First-principles data

Ti$_{2}$SrBaO$_{6}$ (Pm, No. 6), +1.6% biaxial strain in the (100) plane | rigid-ion Morse (force field) (remark: doubtful) | total energy per atom referenced to zero strain 4.295 meV per atom | half-trace of the in-plane stress tensor (compression negative) 3.354 GPa
In$_{4}$CdMgO$_{8}$ (F$\bar{4}$3m, No. 216), -3% uniaxial strain along [110], other dimensions held | SevenNet-0 (machine-learned potential) | total energy per atom referenced to zero strain 7.552 meV per atom | uniaxial stress (tension positive) -5.914 GPa
CSi$_{3}$ (P3m1, No. 156), +2.4% biaxial strain in the (0001) plane | MACE-MPA-0 (machine-learned potential) | total energy per atom referenced to zero strain 3.965 meV per atom | half-trace of the in-plane stress tensor (compression negative) 1.891 GPa
TaTi$_{2}$C$_{2}$Si (P6$_{3}$mc, No. 186), +2.25% biaxial strain in the (0001) plane | MACE-MPA-0 (machine-learned potential) | total energy per atom referenced to zero strain 13.91 meV per atom | half-trace of the in-plane stress tensor (compression negative) 7.786 GPa